First-principles data

Q: What does PBEsol give for polar o-ZrO₂ co-doped on the cation sublattice with Zn (3.12%) and W (3.12%) (stress-free, one quasi-random Zr30ZnWO64 cell) (remark: not checked against measurements)?
A: The lattice constant a is 5.253 Å, the lattice constant b is 5.043 Å and the lattice constant c is 5.066 Å.

Q: What does rev-vdW-DF2 give for the reaction Ru(Me-amd)* → Ru(CH3NC(CH3)NCH2)* + H* on Ru(10-11) (Me-amd: N,N'-dimethylacetamidinate) (remark: this method missed its lab check)?
A: The activation barrier from the adsorbed reactant is 0.60 eV.

Q: What does HSE06 ΔSCF on r²SCAN+rVV10 geometries give for a C atom (bonded to N and 2 C; one of 2 alike) of intact adsorbed benzotriazole on amorphous HfO₂ with 6.7 OH groups/nm² (coverage 0.84 per nm²) (remark: its lab check passed, but had no case like this; one small patch, and a learned potential made the glass)?
A: The core-level C 1s binding energy (from the vacuum level of the adsorbate-free surface, calibrated to one measured line) is 290.73 eV.

Task: estimate the rev-vdW-DF2//r²SCAN+rVV10 result for the reaction Hf(NMe2)4 → C8H23HfN4* + H* (by C-H scission; Hf(NMe2)4 = tetrakis(dimethylamido)hafnium) at a full inhibitor layer of methoxytrimethylsilane (bound by SiMe3(OMe) → SiC4H11O* + ½ H2; 2.7 per nm²) on bare W(110) (1.48 nm² cell) (remark: not checked against measurements).
Answer: reaction energy (from the separated reactants to the adsorbed products) 0.47 eV

Q: What does optB88-vdW//rev-vdW-DF2 give for atomic Br adsorbed on Mo(110) precovered with 3.6 Br per nm² (1.12 nm² cell) (remark: the same calculation in rev-vdW-DF2 missed its lab check on clean surfaces)?
A: The adsorption energy (negative if bound) is -3.84 eV and the change in adsorption energy from the clean surface (positive if weaker) is 0.18 eV.

Q: What does transition-state theory on optB88-vdW//r²SCAN+rVV10 give for the reaction Ru(EtCp)2 → C14H17Ru* + H* (by C-H scission; Ru(EtCp)2 = bis(ethylcyclopentadienyl)ruthenium) at a full inhibitor layer of 1-octanethiol (bound by OctSH → C8H17S* + ½ H2; 6.1 per nm²), less one molecule per cell, on clean Cu(111) (1.48 nm² cell, gas at 10 Pa) (remark: not checked against measurements; a structure isn't fully relaxed; from a constrained structure, not a true saddle; with estimated vibrations)?
A: The log10 of the rate constant of the reaction from the adsorbed state in s⁻¹ (250 °C) is -23.2.

Task: estimate the ωB97M-V//ωB97X-D3(BJ) result for the gas-phase dissociation InMe(AsH3)⁻ → In(AsH3) + CH3⁻ (remark: not checked against measurements; more diffuse functions might bind the anion more).
Answer: dissociation energy at 0 K 2.39 eV

Task: estimate the r²SCAN+rVV10 result for one NO molecule in organosilicate glass (SiCOH) with CH3/Si = 2/3 (Si₂₇C₁₈O₄₅H₅₄ model) (at one cell's bottleneck, centred 1.71 Å from the nearest atom of the undisturbed glass, closest contact O to H 2.52 Å, at the transition state) (remark: the glass is a bond-switching model; the search can miss sites where the gas takes an electron or reacts; what the saddle joins is unconfirmed; the top is approximate, as no saddle converged).
Answer: harmonic wavenumber of the guest with the glass held still (highest mode) 1990 cm-1, harmonic wavenumber of the guest with the glass held still (2nd highest mode) 140 cm-1, harmonic wavenumber of the guest with the glass held still (3rd highest mode) 110 cm-1, harmonic wavenumber of the guest with the glass held still (4th highest mode) 110 cm-1 and harmonic wavenumber of the guest with the glass held still (5th highest mode) 80 cm-1